First-principles data

compound, system, method, remark, d(Al–O) at the TS (bond formed) [Å], d(H–O) at the TS (bond formed) [Å], d(H–C) at the TS (bond formed) [Å], "R(O-H) in the transition-state geometry, shorter of the two bonds broken [Å]", TS bond length of the longer of the two O–H bonds that are cleaved [Å], d(Al–C) at the TS (bond cleaved) [Å]
hydroxylated (0001) slab of hexagonal La₂O₃ bearing 10.0 OH per square nanometer of surface, "reaction O-AlEt2* + H2O → O-AlEt(OH)* + C2H6 (co-reactant's ligand exchange; following O-H* + AlEt3 → O-AlEt2* + C2H6; the grafted Al is bonded to one O and one OH of the surface), 1.20 nm² surface cell", r²SCAN+rVV10, the saddle covers only a later part of the step, 1.81, 0.99, 1.89, 1.03, 1.76, 2.60